Simulation summary

According to r2SCAN+rVV10, MgCd2S2Se (Imm2) (under an applied pressure of 3 GPa) has a theoretical minimum direct energy gap of 2.034 eV.
At the PBEsol level, YPtP (P-6m2) shows a ΔEf of -1.4 eV per atom.
At the HSE06 level, Os2Se5 (C2/m) shows a minimum optical phonon frequency ω_min at the Γ point (imaginary modes negative) of 15.34 1/cm.
According to PBEsol, LaZr2Ga2 (I4/mmm) has a ρλ along the c-axis of 10.20 10⁻¹⁶ Ω m².
According to LAK, NbNi2 (P6/mmm) (in the unit cell of MoNi2) has a net spin moment of 0.0 μB/atom.
According to LDA, TlCdSbCl6 (P312) has a hole conductivity effective mass (directional harmonic mean) of 2.221 m0.
At the MN12-SX level, ordered Mg0.5Zn0.5O (Pmmn) (under biaxial strain of +1% in the (100) plane) shows a theoretical band gap of 4.2 eV. In experiments on Mg0.5Zn0.5O (alloy), the band gap is 4.5 eV (film, metastable solid solution).
According to r²SCAN, Cs2Li2Cd2Te3Se (C2) has an average electron effective mass of 0.21 m0.
At the r²SCAN level, NaBaZr2O6 (P4/mmm) shows an average volume per atom of 15 Å³ per atom.
According to HSE06, Ta2Ru2IrCo3 (C2/m) has a Debye temperature ΘD from the average sound velocity of 464.6 K.
According to PBEsol, Au2ZnSiS2Se2 (C2) has an average volume per atom of 22 Å³ per atom.
At the rev-vdW-DF2 level, LaPdGe2Si (I4mm) shows an electronic DOS in a window of about ±0.2 eV centered on the Fermi energy of 0.270 states/eV per atom.